Computed values

Compound & Symmetry & Functional & Result \\
\hline
PdRhTe & Pnma & r²SCAN & electric field gradient Vzz at Te -8.36 ×10²¹ V/m²; EFG asymmetry (Te) 0.61 \\
rubidium scandium plutonium sulfide Rb2ScPuS4 & P2/m, No. 10 & r2SCAN+rVV10 & electric field gradient Vzz at Sc 1.01 ×10²¹ V/m²; EFG asymmetry (Sc) 0.55; Sc quadrupolar coupling constant CQ (absolute value) 5.39 MHz; highest nuclear quadrupole resonance frequency of scandium 1.12 MHz \\
lanthanum magnesium hafnium oxide La2MgHfO6 & R-3, No. 148 & r²SCAN & electric field gradient Vzz at O 2.28 ×10²¹ V/m²; EFG asymmetry (O) 0.49; O quadrupolar coupling constant CQ (absolute value) 1.41 MHz; highest nuclear quadrupole resonance frequency of oxygen 0.405 MHz \\
scandium molybdenum arsenide Sc6MoAs2 & P-62m, No. 189 & r²SCAN & electric field gradient Vzz at Mo 11.7 ×10²¹ V/m²; EFG asymmetry (Mo) 0.00; Mo quadrupolar coupling constant CQ (absolute value) 6.21 MHz; highest nuclear quadrupole resonance frequency of molybdenum 1.86 MHz; electric field gradient Vzz at As 1.10 ×10²¹ V/m²; EFG asymmetry (As) 0.00 \\
calcium chromium nitride Ca3CrN3 & Cmcm, No. 63 & r²SCAN & electric field gradient Vzz at Cr 7.00 ×10²¹ V/m²; EFG asymmetry (Cr) 0.09; Cr quadrupolar coupling constant CQ (absolute value) 25.4 MHz; highest nuclear quadrupole resonance frequency of chromium 12.7 MHz \\
orthorhombic magnesium silicon nitride & - & r²SCAN & electric field gradient Vzz at Mg -0.97 ×10²¹ V/m²; EFG asymmetry (Mg) 0.81; Mg quadrupolar coupling constant CQ (absolute value) 4.68 MHz; highest nuclear quadrupole resonance frequency of magnesium 1.28 MHz; electric field gradient Vzz at Si 0.31 ×10²¹ V/m²; EFG asymmetry (Si) 0.69 \\
PdPtAg & P3m1 & r²SCAN & electric field gradient Vzz at Pd -3.56 ×10²¹ V/m²; EFG asymmetry (Pd) 0.00; Pd quadrupolar coupling constant CQ (absolute value) 56.8 MHz; highest nuclear quadrupole resonance frequency of palladium 17.0 MHz; electric field gradient Vzz at Ag -3.63 ×10²¹ V/m²; EFG asymmetry (Ag) 0.00 \\
radium gallium aluminum oxide RaGaAlO4 & P321, No. 150 & r²SCAN & electric field gradient Vzz at Al 0.92 ×10²¹ V/m²; EFG asymmetry (Al) 0.00; Al quadrupolar coupling constant CQ (absolute value) 3.25 MHz; highest nuclear quadrupole resonance frequency of aluminum 0.976 MHz \\
Y-Sc compound YSc5 & R32, No. 155 & r²SCAN & electric field gradient Vzz at Y 0.04 ×10²¹ V/m² \\
C6H7Br4NTi & P2_1/c, No. 14 & r2SCAN+rVV10 & electric field gradient Vzz at N -4.69 ×10²¹ V/m²; EFG asymmetry (N) 0.18; N quadrupolar coupling constant CQ (absolute value) 2.32 MHz; highest nuclear quadrupole resonance frequency of nitrogen 1.84 MHz; electric field gradient Vzz at Ti 4.68 ×10²¹ V/m²; EFG asymmetry (Ti) 0.32 \\
CrSeTe & P2_1/m, No. 11 & r2SCAN+rVV10 & electric field gradient Vzz at Se -5.65 ×10²¹ V/m²; EFG asymmetry (Se) 0.65 \\
thallium actinium iodide TlAc4I5 & C2/m, No. 12 & r2SCAN+rVV10 & electric field gradient Vzz at Tl 3.16 ×10²¹ V/m²; EFG asymmetry (Tl) 0.37 \\